Relaxed structures from a DFT study of an O vacancy near the interface of Si2N2O on Si(001)

They can include metastable forms and reference structures, such as a clean host or a free molecule. Learned potentials proposed many of the starting structures, and made any amorphous part.

A periodic cell (H16N100O49Si322, charge +1, net moment 1 μB), relaxed in HSE06:
487
Lattice="11.5491 11.5491 0 -11.5491 11.5491 0 -0.0578 0.2343 28.0609" pbc="T T T"
O -4.208 7.526 0.103
O 7.351 7.483 0.104
N -0.216 11.78 0.167
N 11.329 11.765 0.171
N -8.039 14.863 0.375
N 3.508 14.877 0.375
Si -2.045 3.901 0.741
Si -4.999 11.493 0.676
Si 6.539 11.493 0.675
Si -2.042 15.458 0.729
Si -5.67 7.645 0.871
Si 5.893 7.631 0.874
Si 1.365 7.759 0.923
Si -10.168 11.869 0.901
Si 1.386 11.88 0.896
Si -6.443 15.235 0.942
Si 5.104 15.242 0.946
Si 1.361 19.307 0.91
Si -1.071 7.803 1.016
Si -1.841 11.648 0.98
Si 9.704 11.644 0.986
Si -1.075 19.352 1.015
Si 2.082 15.567 1.148
Si 2.088 4.005 1.156
Si -9.654 9.798 2.046
Si 1.896 9.805 2.047
Si -1.925 5.864 2.097
Si 5.962 9.649 2.102
Si -5.59 9.655 2.105
Si -5.727 13.353 2.124
Si 5.815 13.354 2.124
Si -1.925 17.413 2.096
Si 5.588 5.707 2.195
Si 5.589 17.265 2.193
Si -2.017 2.053 2.263
Si -1.789 9.679 2.259
Si -2.016 13.607 2.254
Si -1.792 21.226 2.262
Si 1.676 2.072 2.421
Si 1.923 5.97 2.374
Si 1.676 13.631 2.416
Si 1.921 17.527 2.37
Si -7.653 9.76 3.383
Si 3.898 9.758 3.381
Si -3.906 5.814 3.455
Si -7.739 13.459 3.492
Si 3.807 13.463 3.492
Si -3.906 17.36 3.455
Si -0.073 5.771 3.606
Si -3.763 9.619 3.572
Si 7.785 9.619 3.574
Si 0.093 9.748 3.623
Si -3.915 13.539 3.599
Si 7.628 13.536 3.6
Si -0.073 17.322 3.605
Si 0.093 21.294 3.623
Si 3.828 5.927 3.696
Si -0.186 13.589 3.747
Si 3.827 17.48 3.693
Si -0.185 2.037 3.752
Si -3.877 3.937 4.902
Si -3.867 7.706 4.916
Si -0.016 7.763 4.919
Si -7.685 7.899 4.918
Si 3.864 7.897 4.917
Si -7.722 11.592 4.893
Si -3.848 11.581 4.914
Si 3.827 11.592 4.89
Si 7.698 11.58 4.917
Si -7.715 15.427 4.87
Si 3.833 15.431 4.869
Si -3.876 15.486 4.904
Si -3.868 19.253 4.916
Si -0.017 19.312 4.921
Si -0.036 0.072 5.019
Si -0.036 11.624 5.017
Si -0.071 3.943 5.056
Si -0.071 15.494 5.053
Si 5.742 15.487 6.249
Si -2.007 3.935 6.34
Si 1.93 3.892 6.272
Si -1.946 7.75 6.298
Si -5.782 7.804 6.299
Si 1.922 7.785 6.272
Si 5.766 7.802 6.3
Si -9.625 11.62 6.301
Si -5.791 11.61 6.257
Si -1.97 11.596 6.337
Si 1.925 11.621 6.299
Si 5.755 11.61 6.257
Si 9.578 11.594 6.338
Si 1.93 15.444 6.272
Si -5.806 15.485 6.25
Si -2.005 15.487 6.34
Si -1.947 19.299 6.298
Si 1.922 19.335 6.273
Si 1.937 5.826 7.611
Si 5.733 5.842 7.636
Si -5.789 13.558 7.609
Si 5.759 13.559 7.607
Si 1.936 17.377 7.612
Si 5.733 17.392 7.636
Si -1.965 5.841 7.69
Si -5.788 9.724 7.663
Si -1.974 9.676 7.684
Si 1.895 9.697 7.654
Si 5.759 9.724 7.663
Si 9.574 9.675 7.686
Si -9.628 13.545 7.654
Si -1.968 13.546 7.667
Si 1.922 13.547 7.652
Si 9.58 13.544 7.668
Si -1.965 17.392 7.691
Si 1.896 21.247 7.657
Si -0.021 2 8.995
Si -3.902 5.834 9.026
Si 0.008 5.799 8.979
Si 3.821 5.818 9.011
Si -7.722 9.717 9.016
Si -0.022 9.692 9.018
Si 3.826 9.716 9.015
Si -7.703 13.572 8.991
Si -3.894 13.557 9.012
Si -0.019 13.553 8.994
Si 3.847 13.576 8.991
Si 7.653 13.555 9.011
Si -3.903 17.385 9.026
Si 0.008 17.352 8.982
Si 3.821 17.37 9.011
Si -0.023 21.24 9.019
Si -3.892 9.722 9.052
Si 7.654 9.721 9.052
Si 0.002 7.722 10.316
Si 3.824 7.757 10.326
Si 0.001 19.273 10.322
Si 3.822 19.308 10.328
Si -0.021 0.092 10.361
Si -0.01 3.898 10.396
Si -3.907 7.766 10.356
Si 7.64 7.767 10.357
Si -0.02 11.646 10.358
Si -7.714 11.676 10.362
Si -3.892 11.669 10.403
Si 3.835 11.677 10.357
Si 7.655 11.667 10.404
Si -7.735 15.454 10.412
Si -3.891 15.454 10.41
Si -0.008 15.451 10.396
Si 3.814 15.458 10.413
Si 7.655 15.45 10.409
Si -1.937 7.728 11.63
Si -1.941 19.282 11.634
Si -5.832 7.732 11.702
Si 5.715 7.73 11.705
Si 1.915 7.759 11.684
Si -9.638 11.711 11.715
Si -1.938 11.66 11.719
Si 1.912 11.72 11.711
Si 9.609 11.653 11.722
Si 1.915 19.312 11.69
Si -1.945 3.889 11.756
Si 1.891 3.895 11.807
Si -5.824 11.68 11.766
Si 5.721 11.677 11.765
Si -5.82 15.434 11.786
Si -1.942 15.448 11.758
Si 5.728 15.435 11.789
Si 1.893 15.455 11.81
Si -1.927 9.659 12.936
Si 1.909 9.747 12.935
Si -1.929 21.207 12.948
Si -1.985 5.856 13.048
Si -9.645 9.744 12.951
Si -5.857 9.682 12.981
Si 5.693 9.68 12.985
Si 1.919 5.871 13.102
Si -5.807 17.369 13.108
Si -1.98 17.414 13.054
Si 1.918 17.427 13.112
Si 5.74 17.374 13.107
Si -1.901 13.536 13.169
Si 9.648 13.527 13.171
Si -5.831 13.562 13.247
Si 5.709 13.558 13.245
Si -9.663 13.541 13.252
Si 1.887 13.55 13.252
Si 7.661 9.546 14.207
Si -3.883 9.552 14.193
Si -7.777 9.699 14.334
Si 3.765 9.7 14.33
Si 0.005 9.838 14.256
Si -0.003 21.38 14.275
Si -0.062 5.977 14.368
Si -0.061 17.552 14.381
Si -3.882 5.786 14.46
Si 3.844 5.799 14.5
Si -3.822 13.496 14.52
Si 7.718 13.481 14.511
Si -3.88 17.331 14.461
Si 3.848 17.358 14.504
Si -0.037 2.029 14.677
Si -7.762 13.528 14.695
Si 3.781 13.54 14.704
Si -0.036 13.608 14.673
Si -0.046 7.997 15.619
Si -3.896 11.373 15.585
Si 7.646 11.369 15.598
Si -3.953 7.765 15.722
Si 3.776 7.807 15.708
Si -3.953 19.301 15.729
Si 3.776 19.359 15.72
Si -0.025 19.555 15.664
Si -0.005 4.175 15.831
Si -0.007 15.754 15.841
Si -3.764 3.883 15.874
Si -7.755 11.44 15.904
Si 3.792 11.439 15.905
Si -0.129 11.511 15.913
Si -3.74 15.448 15.895
Si -0.113 23.043 15.943
Si 3.807 3.995 16.068
Si 3.8 15.559 16.08
Si -1.991 8.257 16.884
Si -5.705 10.695 16.891
Si 5.833 10.686 16.905
Si -1.999 19.78 16.907
Si 1.817 7.813 17.016
Si -5.893 8.185 17.057
Si 5.648 8.173 17.06
Si 1.851 19.424 17.079
Si -2.184 11.143 17.151
Si 9.359 11.123 17.163
Si 1.802 11.161 17.236
Si -5.659 15.22 17.224
Si 5.883 15.214 17.229
Si -1.848 4.405 17.26
Si 1.799 4.61 17.306
Si -9.719 11.106 17.26
Si -1.824 15.986 17.307
Si 1.793 16.211 17.312
N 1.691 6.29 18.006
N 1.836 9.431 17.958
N -2.39 9.614 18.047
N 9.091 9.596 18.047
O -2.253 12.571 17.997
O 9.274 12.552 18.009
N 1.687 17.863 18.023
N 1.907 20.999 17.98
H -1.529 3.375 18.267
N -5.465 13.75 18.259
N 6.071 13.738 18.27
H -1.496 14.917 18.271
Si -1.79 6.562 18.363
O -6.202 7.264 18.423
O 5.301 7.268 18.431
O 1.499 3.497 18.491
O 1.482 15.072 18.475
Si -1.779 18.144 18.46
N -9.598 12.207 18.608
N 1.929 12.238 18.597
N -5.258 16.244 18.622
N 6.309 16.236 18.622
Si 6.136 12.043 18.74
Si -5.385 12.052 18.72
N -3.242 7.179 19.077
N -3.289 18.713 19.091
Si 1.736 2.199 19.426
Si 5.492 5.978 19.423
Si 1.716 13.793 19.418
Si 5.511 17.528 19.421
Si -3.169 8.87 19.485
Si 8.302 8.857 19.474
Si -2.695 13.031 19.477
Si 8.839 13.002 19.49
Si -4.912 14.816 19.503
Si 6.641 14.808 19.507
Si 1.11 6.52 19.647
N -0.53 6.972 19.566
Si 2.044 9.349 19.596
N -6.67 11.212 19.605
N 4.818 11.199 19.632
N -0.524 18.6 19.639
Si -8.216 11.886 19.712
Si 3.301 11.937 19.706
Si 1.122 18.113 19.678
Si 1.668 21.004 19.685
H -3.662 6.677 19.852
O -4.66 9.414 19.941
O 6.811 9.392 19.934
N -4.043 12.05 19.866
N 7.478 12.03 19.884
H -3.639 18.232 19.912
N 4.1 5.14 20.01
N -8.172 13.596 19.973
N 3.362 13.627 19.959
N -3.308 14.584 19.961
N 8.24 14.561 19.969
N 4.116 16.693 19.998
O 0.093 21.203 20.034
N 2.124 19.46 20.335
N 2.133 7.881 20.352
O -1.414 12.743 20.429
O 10.114 12.712 20.445
N -9.008 10.622 20.607
N 2.425 10.636 20.579
Si -5.99 10.017 20.745
Si -7.433 14.959 20.668
Si 4.123 14.985 20.664
Si -0.698 19.953 20.717
N 1.336 5.328 20.803
O -5.257 6.477 20.819
O 6.257 6.483 20.828
Si 5.531 10.015 20.776
O -5.84 14.678 20.843
O 5.707 14.67 20.843
N 1.349 16.872 20.782
N 0.804 2.49 20.934
N -2.235 8.773 20.944
N 0.809 14.057 20.933
N -2.317 20.351 20.935
Si -1.184 7.425 21.112
Si 3.004 17.038 21.241
Si 2.997 5.465 21.26
N -6.783 8.597 21.424
N 4.719 8.596 21.454
Si -0.706 2.055 21.59
Si -4.041 11.899 21.581
Si 7.499 11.891 21.601
Si -0.705 13.642 21.585
Si -3.112 3.262 21.684
Si -3.117 14.823 21.677
O -1.501 3.484 21.784
Si 1.332 3.892 21.801
O -1.508 15.063 21.776
Si 1.348 15.464 21.791
Si 3.108 19.692 21.795
N 3.049 3.873 21.88
Si 3.093 8.111 21.872
N 3.063 15.443 21.877
N -5.5 11.146 21.989
N 6.034 11.14 22.002
H -3.85 4.435 22.13
Si 5.914 7.442 22.117
Si -5.606 7.456 22.104
H -3.863 15.989 22.127
O -0.035 8.009 22.169
O -0.033 19.734 22.184
Si -9.111 10.779 22.282
Si 2.392 10.769 22.286
N -2.807 10.992 22.306
N 8.713 10.979 22.342
N 3.061 6.567 22.542
Si -2.819 9.315 22.464
Si 8.69 9.295 22.479
N -3.496 13.325 22.479
N 8.042 13.318 22.493
N 3.087 18.146 22.508
O 3.615 11.711 22.631
N -4.333 8.475 22.739
N 7.167 8.479 22.737
O -7.92 11.728 22.723
O -10.457 11.434 22.832
O 1.071 11.444 22.842
N -8.939 9.258 22.982
N 2.56 9.258 22.995
N -0.794 1.411 23.211
Si -6.401 11.876 23.222
Si 5.112 11.881 23.212
N -0.789 12.991 23.202
N 0.799 4.265 23.448
Si -2.396 12.272 23.395
Si 9.14 12.263 23.414
N -6.381 13.587 23.392
N 5.148 13.588 23.378
H -5.507 14.09 23.443
H 6.033 14.074 23.402
N 0.804 15.811 23.433
N -6.145 6.398 23.468
N 5.386 6.384 23.477
H -4.695 8.777 23.643
H 6.792 8.811 23.625
Si -0.452 19.621 23.746
Si -0.429 8.053 23.765
Si 0.814 1.079 23.891
O -3.587 6.053 23.903
N -1.759 9.153 23.89
Si 0.813 12.663 23.889
O -3.601 17.608 23.873
N -1.817 20.674 23.912
Si 3.786 5.958 24.018
N -1.02 6.503 24.04
N -9.358 13.68 23.964
N 2.202 13.692 23.96
Si 3.791 17.54 23.987
N -1.019 18.049 23.954
Si -7.684 14.143 24.311
Si 3.87 14.174 24.311
N 3.495 15.882 24.44
Si -0.234 16.648 24.423
N 3.492 4.306 24.45
Si -0.235 5.088 24.459
Si -5.016 5.979 24.633
Si -5.015 17.521 24.628
Si 2.197 20.899 24.637
Si 1.885 3.681 24.69
Si 2.186 9.358 24.67
Si 1.889 15.254 24.684
N -6.128 11.357 24.817
N 5.356 11.367 24.81
Si -2.341 17.492 24.836
N 0.882 19.757 24.836
Si -2.347 5.921 24.888
N 0.896 8.202 24.86
H -9.784 10.685 24.924
H 1.763 10.699 24.947
N -3.004 11.573 24.891
N 8.52 11.568 24.908
N -1.673 15.906 25.026
N -1.671 4.338 25.051
H -6.331 10.415 25.122
H 5.183 10.422 25.122
Si -2.312 10.043 25.265
Si 9.205 10.035 25.28
O -4.995 16.03 25.254
O 6.548 16.037 25.264
N 3.222 6.784 25.424
O -10.987 12.247 25.448
O 0.565 12.269 25.442
N 3.216 18.356 25.399
O -8.107 9.31 25.748
O 3.45 9.295 25.746
O -5.114 7.139 25.777
O 6.437 7.127 25.775
N 0.708 5.5 25.885
Si 1.527 6.965 25.892
N 0.707 17.056 25.852
Si 1.52 18.528 25.864
N -7.423 13.614 25.975
N 4.131 13.642 25.974
O -3.428 9.175 26.077
O 8.082 9.19 26.107
Si -6.122 12.524 26.071
Si 5.415 12.534 26.068
N -4.677 13.504 26.139
N 6.867 13.504 26.138
O -2.64 18.233 26.249
O -2.661 6.652 26.301
O -1.121 10.498 26.279
N -1.75 13.292 26.324
N 9.798 13.274 26.332
N 1.641 14.784 26.343
O -1.138 22.032 26.281
N 1.637 3.218 26.351
Si -3.282 12.529 26.365
Si 8.258 12.526 26.378
Si -1.78 3.413 26.475
Si -0.566 12.035 26.544
Si 10.979 12.013 26.547
Si -1.782 14.986 26.455
Si -3.85 7.717 26.614
Si -4.664 15.166 26.614
Si 6.883 15.166 26.618
Si -3.849 19.26 26.611
Si 3.551 7.945 26.667
Si 3.541 19.505 26.655
Si -8.603 13.966 27.16
Si 2.947 13.984 27.157
Si 0.808 4.394 27.278
Si 0.808 15.964 27.261
N -3.17 3.859 27.39
N 1.991 7.665 27.403
N -3.169 15.427 27.378
N 1.98 19.211 27.388
O -6.089 11.666 27.462
O 5.456 11.666 27.453
O -5.755 15.758 27.604
O 5.799 15.763 27.613
N -0.753 3.971 27.717
O -6.852 8.025 27.744
O 4.714 8.028 27.743
H -1.528 8.174 27.664
N -0.754 15.542 27.698
H -1.54 19.721 27.665
O -9.139 12.549 27.803
O 2.412 12.563 27.796
N -3.4 11.838 28
N 8.14 11.84 28.012

A periodic cell (H16N100O49Si322), relaxed in HSE06:
487
Lattice="11.5491 11.5491 0 -11.5491 11.5491 0 -0.0578 0.2343 28.0609" pbc="T T T"
O -4.191 7.506 0.091
O 7.35 7.485 0.102
N -0.222 0.231 0.164
N -0.219 11.773 0.173
N -8.042 14.873 0.371
N 3.51 14.88 0.374
Si -2.044 3.91 0.72
Si -5.002 11.497 0.68
Si 6.544 11.498 0.669
Si -2.038 15.462 0.732
Si -5.653 7.637 0.856
Si 5.892 7.627 0.872
Si 1.365 7.761 0.913
Si -10.17 11.88 0.893
Si 1.385 11.882 0.895
Si -6.448 15.24 0.945
Si 5.107 15.243 0.94
Si 1.368 19.31 0.905
Si -1.071 7.808 1.016
Si -1.842 11.65 0.987
Si 9.705 11.652 0.979
Si -1.07 19.354 1.012
Si 2.082 4.018 1.141
Si 2.084 15.569 1.146
Si -9.654 9.804 2.04
Si 1.897 9.806 2.043
Si -1.923 5.865 2.092
Si -5.585 9.649 2.098
Si 5.963 9.65 2.095
Si -5.731 13.357 2.127
Si 5.817 13.356 2.122
Si -1.922 17.417 2.099
Si 5.59 5.709 2.201
Si 5.594 17.265 2.188
Si -2.017 2.062 2.253
Si -1.789 9.681 2.264
Si -2.014 13.611 2.258
Si -1.789 21.23 2.256
Si 1.674 2.083 2.413
Si 1.923 5.976 2.37
Si 1.676 13.633 2.416
Si 1.924 17.529 2.369
Si -7.65 9.759 3.377
Si 3.9 9.759 3.378
Si -3.903 5.814 3.454
Si -7.743 13.463 3.491
Si 3.808 13.464 3.49
Si -3.903 17.361 3.459
Si -0.072 5.774 3.604
Si -3.764 9.619 3.573
Si 7.786 9.62 3.569
Si 0.096 9.749 3.623
Si -3.916 13.541 3.6
Si 7.631 13.539 3.596
Si -0.07 17.325 3.607
Si 0.094 21.297 3.62
Si -0.186 2.043 3.746
Si 3.826 5.93 3.697
Si -0.183 13.592 3.749
Si 3.831 17.482 3.69
Si -3.877 3.938 4.902
Si -3.866 7.705 4.917
Si -0.016 7.765 4.92
Si -7.684 7.899 4.916
Si 3.864 7.9 4.917
Si -7.722 11.592 4.889
Si -3.849 11.582 4.915
Si 3.828 11.593 4.889
Si 7.7 11.581 4.913
Si -7.716 15.429 4.871
Si 3.835 15.432 4.868
Si -3.875 15.487 4.907
Si -3.867 19.256 4.916
Si -0.016 19.316 4.921
Si -0.036 0.076 5.015
Si -0.035 11.626 5.019
Si -0.071 3.946 5.054
Si -0.069 15.496 5.056
Si -2.006 3.936 6.341
Si 1.929 3.893 6.274
Si -1.946 7.75 6.3
Si -5.782 7.804 6.3
Si 1.922 7.786 6.274
Si 5.766 7.804 6.301
Si -9.624 11.62 6.299
Si -5.792 11.611 6.257
Si -1.97 11.597 6.338
Si 1.926 11.621 6.3
Si 5.757 11.61 6.256
Si 9.579 11.595 6.337
Si 1.932 15.445 6.273
Si -5.806 15.486 6.252
Si -2.004 15.487 6.344
Si 5.743 15.486 6.25
Si -1.947 19.301 6.3
Si 1.924 19.336 6.274
Si 1.936 5.827 7.614
Si 5.732 5.843 7.638
Si -5.79 13.559 7.611
Si 5.759 13.558 7.61
Si 1.937 17.377 7.614
Si 5.733 17.391 7.638
Si -1.966 5.84 7.693
Si -5.789 9.725 7.665
Si -1.974 9.676 7.686
Si 1.896 9.699 7.659
Si 5.76 9.725 7.665
Si 9.574 9.677 7.688
Si -9.628 13.545 7.655
Si -1.969 13.546 7.671
Si 1.923 13.547 7.654
Si 9.58 13.544 7.669
Si -1.965 17.393 7.693
Si 1.896 21.248 7.658
Si -0.021 2 8.998
Si -3.904 5.831 9.029
Si 0.007 5.799 8.983
Si 3.82 5.819 9.014
Si -7.722 9.717 9.02
Si -0.022 9.691 9.022
Si 3.827 9.717 9.02
Si -7.703 13.572 8.995
Si -3.895 13.558 9.017
Si -0.019 13.551 8.998
Si 3.846 13.573 8.995
Si 7.653 13.553 9.014
Si -3.904 17.386 9.029
Si 0.008 17.352 8.984
Si 3.821 17.369 9.015
Si -0.022 21.24 9.021
Si -3.894 9.721 9.054
Si 7.654 9.722 9.056
Si 0.001 7.721 10.321
Si 3.821 7.756 10.332
Si 0.001 19.273 10.324
Si 3.822 19.306 10.332
Si -0.021 0.093 10.365
Si -0.011 3.898 10.4
Si -3.909 7.764 10.358
Si 7.639 7.767 10.362
Si -0.02 11.643 10.363
Si -7.716 11.676 10.367
Si -3.892 11.668 10.407
Si 3.834 11.676 10.367
Si 7.654 11.667 10.411
Si -0.009 15.45 10.399
Si 7.653 15.447 10.415
Si -7.737 15.455 10.415
Si -3.896 15.456 10.415
Si 3.814 15.455 10.417
Si -1.94 7.725 11.633
Si -1.941 19.281 11.638
Si -5.832 7.727 11.707
Si 5.713 7.73 11.711
Si 1.913 7.757 11.692
Si -9.64 11.713 11.722
Si -1.938 11.655 11.725
Si 1.91 11.713 11.72
Si 9.609 11.653 11.727
Si 1.914 19.31 11.693
Si -1.946 3.887 11.761
Si 1.891 3.896 11.814
Si -5.824 11.678 11.771
Si 5.722 11.677 11.777
Si -5.825 15.439 11.794
Si -1.943 15.446 11.76
Si 1.892 15.449 11.814
Si 5.726 15.427 11.797
Si -1.926 9.654 12.942
Si 1.903 9.741 12.949
Si -9.647 9.743 12.954
Si -5.855 9.678 12.986
Si 5.685 9.678 12.994
Si -1.931 21.207 12.952
Si -1.984 5.854 13.053
Si 1.918 5.869 13.112
Si -5.818 17.375 13.122
Si -1.981 17.412 13.058
Si 1.917 17.423 13.113
Si 5.74 17.367 13.113
Si -1.901 13.534 13.171
Si 9.647 13.526 13.178
Si -5.836 13.563 13.248
Si -9.668 13.544 13.262
Si 1.886 13.545 13.258
Si 5.707 13.554 13.265
Si -3.882 9.548 14.202
Si 7.658 9.548 14.21
Si -7.778 9.695 14.336
Si 3.76 9.694 14.345
Si -0.002 9.822 14.271
Si -0.004 21.378 14.279
Si -0.064 5.978 14.375
Si -0.061 17.546 14.385
Si -3.881 5.778 14.466
Si 3.835 5.813 14.522
Si -3.825 13.498 14.518
Si 7.725 13.487 14.529
Si -3.882 17.335 14.464
Si 3.846 17.349 14.507
Si -0.043 2.037 14.69
Si -7.764 13.531 14.702
Si 3.772 13.518 14.722
Si -0.038 13.599 14.676
Si -0.031 7.981 15.644
Si -3.901 11.377 15.583
Si 7.637 11.368 15.604
Si -3.951 7.755 15.727
Si 3.747 7.818 15.746
Si 7.59 7.755 15.733
Si 3.774 19.352 15.719
Si -0.027 19.55 15.665
Si -0.011 4.187 15.849
Si -0.002 15.745 15.844
Si -3.74 3.892 15.901
Si -7.756 11.437 15.906
Si 3.76 11.416 15.936
Si -0.116 11.506 15.916
Si -3.741 15.449 15.895
Si -0.117 23.042 15.945
Si 3.803 3.996 16.077
Si 3.799 15.547 16.079
Si -1.99 8.225 16.892
Si -5.705 10.689 16.893
Si 5.821 10.683 16.91
Si -2.001 19.776 16.908
Si 1.804 7.859 17.102
Si -5.894 8.173 17.055
Si 5.64 8.174 17.064
Si -2.176 11.149 17.132
Si 1.85 19.414 17.079
Si 9.353 11.119 17.164
Si -5.658 15.218 17.224
Si 5.885 15.201 17.224
Si -1.827 4.443 17.319
Si 1.797 4.623 17.317
Si -9.72 11.098 17.259
Si 1.769 11.081 17.29
Si -1.822 15.983 17.305
Si 1.797 16.193 17.323
N 1.687 6.277 18.019
N 1.745 9.428 18.031
N -2.394 9.618 18.015
N 9.095 9.592 18.047
O 9.268 12.547 18.008
O -2.249 12.564 18.003
N 1.687 17.852 18.023
N 1.907 20.991 17.978
H -1.51 3.369 18.282
N -5.458 13.744 18.254
N 6.061 13.729 18.264
H -1.497 14.911 18.267
O -6.212 7.249 18.415
O 5.321 7.256 18.427
O 1.496 3.48 18.477
Si -1.76 6.615 18.475
O 1.489 15.051 18.481
Si -1.776 18.141 18.461
N -9.598 12.196 18.606
N 1.883 12.204 18.614
N -5.252 16.237 18.621
N 6.311 16.224 18.613
Si -5.382 12.05 18.722
Si 6.108 12.034 18.748
N -3.244 7.214 19.129
N -3.284 18.709 19.091
Si 1.737 2.193 19.419
Si 5.494 5.971 19.424
Si 1.713 13.757 19.418
Si 5.501 17.506 19.407
Si -3.171 8.913 19.463
Si 8.301 8.854 19.475
Si -2.693 13.022 19.482
Si 8.826 12.994 19.488
Si -4.907 14.81 19.5
Si 6.631 14.796 19.502
N -0.48 7.09 19.611
N -6.668 11.211 19.604
N 4.803 11.185 19.631
N -0.519 18.598 19.638
Si 1.136 6.526 19.675
Si -8.214 11.884 19.71
Si 3.248 11.852 19.73
Si 1.125 18.108 19.679
Si 1.672 21 19.684
Si 1.478 9.384 19.756
H -3.637 6.74 19.934
O -4.663 9.416 19.95
O 6.816 9.392 19.929
N -4.044 12.047 19.874
N 7.464 12.027 19.883
H -3.644 18.228 19.908
N 4.105 5.127 20.003
N -8.17 13.593 19.965
N 3.348 13.572 19.964
N -3.302 14.579 19.958
N 8.232 14.554 19.964
N 4.106 16.662 19.974
O 0.097 21.2 20.036
N 2.144 7.86 20.337
N 2.129 19.456 20.332
O -1.421 12.733 20.445
O 10.105 12.705 20.441
Si -0.519 8.514 20.65
N -9.002 10.617 20.606
N 2.382 10.609 20.611
Si 4.104 14.939 20.646
Si -5.991 10.022 20.749
Si -7.429 14.959 20.661
Si -0.696 19.95 20.717
N 1.333 5.287 20.784
O -5.28 6.451 20.808
Si 5.512 10.001 20.759
O -5.837 14.664 20.838
O 5.695 14.652 20.835
N 1.35 16.867 20.782
O -5.284 18.017 20.828
N 0.808 2.468 20.931
N -2.147 8.971 20.858
N 0.801 14.052 20.936
N -2.313 20.347 20.935
Si 2.991 5.467 21.247
Si 3.012 17.016 21.228
N -6.777 8.597 21.422
N 4.734 8.583 21.442
Si -0.708 2.05 21.58
Si -4.046 11.91 21.593
Si 7.483 11.88 21.599
Si -0.707 13.638 21.595
Si -3.117 3.251 21.676
Si -3.117 14.831 21.672
O -1.506 3.477 21.774
Si 1.343 3.877 21.787
Si 3.086 8.118 21.808
O -1.508 15.063 21.781
Si 1.345 15.457 21.786
Si 3.115 19.683 21.788
N 3.059 3.868 21.876
N 3.06 15.423 21.867
N -5.504 11.146 21.994
N 6.021 11.126 21.998
H -3.853 4.426 22.123
Si -5.598 7.449 22.078
Si 5.91 7.441 22.109
H -3.859 16.005 22.108
O 0.011 8.239 22.182
O -0.03 19.731 22.185
Si -9.11 10.77 22.281
Si 2.39 10.762 22.29
N -2.828 11.012 22.345
N 8.704 10.973 22.34
Si -2.779 9.329 22.42
N 3.063 6.57 22.524
Si 8.687 9.29 22.477
N -3.506 13.343 22.487
N 8.036 13.312 22.488
N 3.101 18.131 22.491
N -4.274 8.437 22.658
N 7.173 8.467 22.738
O -7.922 11.717 22.735
O 3.599 11.725 22.655
O -10.457 11.424 22.83
O 1.064 11.413 22.89
N -8.937 9.246 22.978
N 2.607 9.25 22.997
N -0.795 1.404 23.201
Si -6.403 11.872 23.229
Si 5.104 11.87 23.208
N -0.791 12.994 23.216
N 0.802 4.246 23.433
Si -2.407 12.294 23.412
Si 9.137 12.26 23.404
N -6.379 13.582 23.395
N 5.155 13.578 23.382
H -5.505 14.086 23.424
H 6.039 14.066 23.395
N 0.808 15.819 23.434
N -6.136 6.412 23.463
N 5.386 6.383 23.474
H -4.555 8.659 23.613
H 6.783 8.82 23.611
Si -0.428 8.088 23.734
Si -0.451 19.623 23.746
Si 0.816 1.078 23.881
O -3.587 6.056 23.876
N -1.001 6.512 23.938
N -1.785 9.154 23.89
Si 0.813 12.652 23.903
O -3.6 17.6 23.877
N -1.813 20.679 23.912
Si 3.779 5.966 23.996
N -9.352 13.673 23.962
N 2.2 13.69 23.965
Si 3.799 17.538 23.976
N -1.019 18.051 23.956
Si -7.68 14.15 24.305
Si 3.872 14.167 24.302
N 3.491 4.31 24.443
Si -0.223 5.105 24.415
N 3.503 15.879 24.43
Si -0.231 16.652 24.426
Si -5.006 5.977 24.619
Si -5.019 17.525 24.625
Si 2.204 20.897 24.632
Si 1.886 3.678 24.675
Si 2.209 9.352 24.654
Si 1.896 15.252 24.675
Si -2.322 5.956 24.83
N -6.125 11.362 24.825
N 5.361 11.362 24.81
Si -2.34 17.492 24.838
N 0.884 19.761 24.837
N 0.889 8.217 24.851
H -9.771 10.685 24.919
N -3.014 11.593 24.907
N 8.524 11.573 24.906
N -1.664 4.368 25.021
H 1.799 10.693 24.958
N -1.669 15.908 25.031
H -6.292 10.414 25.13
H 5.168 10.422 25.127
O 6.547 16.035 25.249
Si 9.208 10.041 25.278
Si -2.329 10.055 25.258
O -4.998 16.037 25.263
N 3.214 6.784 25.412
O -10.987 12.251 25.441
N 3.218 18.353 25.391
O 0.568 12.275 25.461
O -8.1 9.307 25.743
O -5.093 7.131 25.769
O 6.438 7.132 25.773
O 3.462 9.288 25.755
N 0.695 5.517 25.859
Si 1.519 6.979 25.872
N 0.698 17.07 25.861
Si 1.523 18.532 25.863
N -7.422 13.624 25.973
N 4.131 13.642 25.972
O -3.451 9.198 26.078
O 8.088 9.195 26.111
Si -6.123 12.533 26.074
Si 5.416 12.534 26.06
N 6.867 13.508 26.135
O -2.618 6.701 26.244
N -4.679 13.514 26.156
N 1.637 3.232 26.341
O -1.134 10.501 26.276
N -1.75 13.297 26.341
N 9.798 13.295 26.319
N 1.647 14.797 26.34
O -2.639 18.236 26.25
O -1.14 22.045 26.282
Si -1.78 3.442 26.445
Si -3.285 12.539 26.38
Si 8.262 12.537 26.368
Si -0.571 12.032 26.549
Si 10.977 12.029 26.538
Si -1.779 14.991 26.46
Si -3.832 7.724 26.599
Si -4.663 15.177 26.621
Si 6.882 15.172 26.605
Si -3.848 19.264 26.607
Si 3.551 19.501 26.647
Si 3.549 7.934 26.661
Si -8.605 13.978 27.152
Si 2.948 13.989 27.152
Si 0.806 4.416 27.254
Si 0.81 15.972 27.26
N -3.169 3.883 27.367
N 1.985 7.66 27.396
N -3.166 15.436 27.383
N 1.991 19.212 27.387
O -6.092 11.673 27.467
O 5.457 11.674 27.453
O -5.75 15.772 27.615
O 5.8 15.765 27.605
N -0.755 3.991 27.695
O -6.836 8.018 27.73
O 4.706 8 27.75
H -1.534 8.184 27.667
N -0.75 15.545 27.704
H -1.536 19.72 27.663
O -9.142 12.562 27.797
O 2.408 12.571 27.796
N -3.402 11.843 28.013
N 8.144 11.849 28.005
